Calculated properties

Cd5STeSe3 (Cm, no. 8) | PET-MAD-S 1.6 (machine-learned potential) | Debye temperature from elastic wave velocities: 237.3 K
BaLa3 (P4/mmm) | DFT-PBEsol | Debye temperature from elastic wave velocities: 147.3 K
Sr2ZnGa2 (C2/m, no. 12) | DFT-PBEsol | Debye temperature from elastic wave velocities: 236.8 K
TaNb2Si2 (P4/mbm) | DFT (r2SCAN) | Debye temperature from elastic wave velocities: 491.6 K